rev-vdW-DF2 predicts that the band of the torsion of CH3 bonded to Si (2 modes per cell) at the reacting site after the step SiMe3(NMe2) → SiMe3* + NMe2* on clean α-Al2O3(0001) surface (slab model with a cell area of 1.4 nm²) (remark: such values missed their lab check in r2SCAN+rVV10; the product may have lower forms) has a harmonic freq. (intensity-weighted avg.) of 299 cm^-1.
DFT-PBEsol gives the band of the skeletal bend at CH bonded to two C and Hf (the lower in wavenumber of 2 such; 2 modes per cell) at the reacting site after the step N-H* + HfCp(NMe2)3 → N-Hf(C5H5)(NMe2)2* + HNMe2 on β-Si3N4(0001) surface terminated with 6.0 NH2 and 6.0 NH per nm² (slab model with a cell area of 1.5 nm²) (remark: such values missed their lab check in r2SCAN+rVV10; the product may have lower forms) a harmonic freq. (intensity-weighted avg.) of 614 cm^-1.
DFT-PBEsol predicts that the band of the rock of SiH2 bonded to two Si (the lower in wavenumber of 2 such; one mode per cell) at the reacting site before the step H* + H* → H2(g) (with both atoms from the first of two neighbouring top atoms that aren't dimerised (SiH-H and SiH-H); each site atom also has an outer H) on H-covered Si(001)-2×1 (2.4 nm² cell) (remark: less sure, as it couples to atoms that were held) has a harmonic normal-mode frequency of 356 cm^-1.
r²SCAN+rVV10 gives a loss peak (mostly the antisymmetric C-H stretch of CH3 bonded to N) in the infrared difference spectrum (after less before, reacting groups only, field normal to the surface, 20 cm-1 line width) of the step O-H* + O-Hf(C5H5)(NMe2)2* → (O)2Hf(C5H5)(NMe2)* + HNMe2 (earlier: HfCp(NMe2)3 binds at O-H and loses NMe2 as HNMe2) on a-SiO2 (4.1 OH/nm²) (slab model with a cell area of 1.5 nm²) (remark: such values missed their lab check in r2SCAN+rVV10; one small patch, and a learned potential made the glass; the product may have lower forms) a harmonic normal-mode frequency of 3109 cm^-1.
r²SCAN+rVV10 gives the band of the bend of OH bonded to two Hf (the higher in wavenumber of 2 such; one mode per cell) at the reacting site after the step O-H* + SiMe3Cl → O-SiMe3* + HCl on hydroxylated (-111)-oriented monoclinic HfO2 surface with 2.3 × 10¹⁴ terminal and 2.3 × 10¹⁴ bridging OH per cm² (slab model with a cell area of 1.3 nm²) (remark: such values missed their lab check in r2SCAN+rVV10; the product may have lower forms) a harmonic normal-mode frequency of 984 cm^-1.
HSE06 at r²SCAN's lattice predicts that antisite C on the Si sublattice next to a Si vacancy defect in 4H-CSi (P63mc, no. 186) (4H polytype, charge -1, Cs symmetry, local vibrational mode: the 2nd highest of 3, in a phonon gap) (remark: its lab check passed, but had no case like this; the ground state's spin is unsure) has a mode frequency (harmonic) of 721 cm^-1.